Crystal  Symmetry  System  Functional  Remark  Result
clean Ge(001) 2×1  -  reaction SiHCl3(g) → SiCl3* + H* (dissociative adsorption; SiCl3 goes to the Sn atom and H to the Ge atom) at neighbouring atoms of two dimers in one row (bare Ge and bare Sn), surface cell area 2.56 nm²  transition-state theory on HSE06-D3(BJ)//r2SCAN+rVV10  r2SCAN+rVV10 missed its lab check on barriers  log10 of the rate in s⁻¹ per unoccupied site for gas-phase reactant at 1 Torr crossing the barrier at 300 °C -0.6; log10 of the rate in s⁻¹ per unoccupied site for gas-phase reactant at 1 Torr crossing the barrier at 400 °C -0.3; log10 of the rate in s⁻¹ per unoccupied site for gas-phase reactant at 1 Torr crossing the barrier at 500 °C -0.1; base-10 logarithm of the rate constant (s⁻¹) at 300 °C, with the adsorbed state as the initial state 5.6; base-10 logarithm of the rate constant (s⁻¹) at 400 °C, with the adsorbed state as the initial state 6.5; base-10 logarithm of the rate constant (s⁻¹) at 500 °C, with the adsorbed state as the initial state 7.2
5-layer stack of H-MoTe2 in AbA BcB AbA BcB CaC stacking  -  atomic planes listed from the bottom, A/B/C for anions and a/b/c for cations  HSE06 on r2SCAN+rVV10 geometries  not checked against measurements  vacuum-aligned CBM at fractional position 0.60 along Γ→K (top-side vacuum reference) -3.876 eV; layer-resolved CBM weight (layer 1, numbered bottom to top) 11 %; layer-resolved CBM weight (layer 2, numbered bottom to top) 24 %; layer-resolved CBM weight (layer 3, numbered bottom to top) 40 %; layer-resolved CBM weight (layer 4, numbered bottom to top) 20 %; layer-resolved CBM weight (layer 5, numbered bottom to top) 4 %
non-crystalline Al2O3 layer over a non-crystalline InGaZnO4 underlayer  -  In atom (bonded to 5 O at 2.08 to 2.44 Å; 2.4 Å from the defect's centre; 6.0 Å into the amorphous InGaZnO4 from the other interface) at an O vacancy with added F (charge +1; 6.0 Å into the amorphous InGaZnO4 from the interface) in a stack  HSE06 ΔSCF  atoms' shifts narrowly missed their lab check; one small model of the interface; includes a wider rearrangement of the stack  In 3d core-level shift with respect to the mean binding energy in the interior of a-InGaZnO4 without the defect 0.31 eV
4H-SiC  P63mc  Cl on C's site next to Ti on Si's site, 4H polytype, charge 0, spin 1/2, on the quasi-cubic site of C and the quasi-cubic site of Si, about Cs symmetry, nucleus: Si with 4 C at 1.84 to 1.94 Å, 2.7 Å from the atom with the most spin, mean of 2 alike  DD-PBE0 on HSE06 geometries  the ground state is unsure; the isotropic part lacks core polarization  isotropic HFCC of ²⁹Si -26.7 MHz; ²⁹Si dipolar hyperfine coupling T (A∥ = a_iso + 2T) -0.94 MHz